{"compound": "trigonal Al₂CuLi", "space_group": "P-3m1", "system": "on the lattice of PdCuAl2", "method": "PBEsol", "calculated VBM–CBM gap [eV]": 0.0}
{"compound": "tetragonal Ba₃Hf₂O₉Sn", "space_group": "P4/mmm", "method": "r2SCAN", "hole eff. mass (directional harmonic avg.) [m0]": 1.354, "VRH shear modulus G [GPa]": 106.7, "VRH Young's modulus [GPa]": 264.0, "stiffness matrix element C11 [GPa]": 322.4, "stiffness matrix element C12 [GPa]": 87.20}